Calculated properties

orthorhombic ordered Sn0.25Si0.75 (100) (space group Pmn21, #31), H-terminated 8.1 Å slab by HSE06@PBE => CBM depth below vacuum 3.27 eV
In2O3, (0001) film, about 10 Å thick, with Y for the outermost In by DFT-LDA => CBM depth below vacuum 2.33 eV
GaAlN2 (space group Cm), (010) surface, 7.9 Å film by GGA-PBE => CBM depth below vacuum 3.61 eV
monoclinic ordered In0.5Ga0.5As (100) (space group C2, #5), t_film = 14.8 Å by GGA-PBE => CBM depth below vacuum 4.32 eV
orthorhombic Si2N2O (110) (space group Cmc21, #36), t_film = 9.4 Å by PBE+D3(BJ) => CBM depth below vacuum 3.04 eV
Cr4S3OBr4, nanosheet by rev-vdW-DF2 (remark: doubtful) => CBM depth below vacuum 5.42 eV
Cu2O (space group Pn-3m), (111) surface, 4.9 Å film by GGA-PBE => CBM depth below vacuum 4.53 eV; vs experimental value: Cu2O (Pn-3m): electron affinity 3.1 eV (approximate value)
Al2AsP (space group P3m1), (11-20) surface, 7.9 Å film by DFT-LDA => CBM depth below vacuum 3.97 eV
ZB GaAs (110), t_film = 8.1 Å by GGA-PBEsol => CBM depth below vacuum 3.86 eV; vs experimental value: electron affinity 4.07 eV (single crystal, (110) face, photoelectric threshold minus gap)
BN, tin-on-boron substitution (Sn_B) in a sheet, 1 of 16 replaced by r²SCAN (remark: doubtful) => CBM depth below vacuum 4.51 eV
Janus SnSSe, nanosheet, 1 monolayer by r2SCAN+D3(BJ) (remark: doubtful) => CBM depth below vacuum 5.37 eV
monoclinic BiSbSTe2 (010) (space group Pm, #6), t_film = 10.5 Å by DFT-LDA => CBM depth below vacuum 4.64 eV
zhangpeishanite (BaFCl), (100) surface, t_film = 8.9 Å by GGA-PBE => CBM depth below vacuum 1.29 eV
trigonal PtS2 (space group P-3m1, #164), nanosheet, 3L by rVV10 => CBM depth below vacuum 4.99 eV
zincblende Si0.5Ge0.5 (110), H-terminated 9.9 Å slab by GGA-PBE => CBM depth below vacuum 3.44 eV
orthorhombic AlGaInAs3 (010) (space group Imm2, #44), t_film = 10.3 Å by SCAN => CBM depth below vacuum 4.18 eV
monoclinic CdCaBr4 (space group P2/m, #10), nanosheet, 3L by HSE06@PBE => CBM depth below vacuum 3.85 eV
Bi3SbSe2Te4 (space group Cm), (010) surface, 6.4 Å film by GGA-PBEsol => CBM depth below vacuum 4.71 eV
ferroelectric orthorhombic HfO2 (010), t_film = 10.1 Å by GGA-PBE => CBM depth below vacuum 3.53 eV; vs experimental value: HfO2 (phase not stated): electron affinity 2.5 eV
3R-MoSSe, nanosheet, 2L by PBE+rVV10L (remark: doubtful) => CBM depth below vacuum 5.00 eV
orthorhombic AlGaScN3 (010) (space group Imm2, #44), t_film = 6.5 Å by GGA-PBEsol => CBM depth below vacuum 2.66 eV
Si3C5, nanosheet by GGA-PBE => CBM depth below vacuum 3.45 eV
orthorhombic WO2Br2 (space group Pmma, #51), nanosheet, 2L by GGA-PBE => CBM depth below vacuum 6.06 eV
orthorhombic In3AsSb2 (010) (space group Imm2, #44), t_film = 20.3 Å by revTPSS => CBM depth below vacuum 4.37 eV
ordered Mg0.75Cd0.25I2, nanosheet by revTPSS => CBM depth below vacuum 3.88 eV
AlGaO3, (0001)-oriented film, roughly 9 angstroms thick by HSE06@PBE => CBM depth below vacuum 2.65 eV
CsCl-type KCl (110), t_film = 8.1 Å by PBE+D4 => CBM depth below vacuum 1.40 eV; vs experimental value: KCl (Fm-3m): electron affinity 0.4 eV
antifluorite Na2Se (110), t_film = 19.3 Å by r²SCAN => CBM depth below vacuum 2.26 eV
Al4Te2SeS, sheet by revPBE+D3 (remark: doubtful) => CBM depth below vacuum 3.38 eV
orthorhombic VPb2YO6 (010) (space group Amm2, #38), t_film = 9.3 Å by GGA-PBEsol => CBM depth below vacuum 3.76 eV
zinc-blende AlAs (space group F-43m), (110) surface, 14.2 Å film by GGA-PBE => CBM depth below vacuum 4.44 eV; vs experimental value: AlAs (F-43m): electron affinity 3.5 eV (approximate value)
InGaSe2 (space group P-3m1), sheet, 1 layer by PBE+D3(BJ) (remark: doubtful) => CBM depth below vacuum 4.24 eV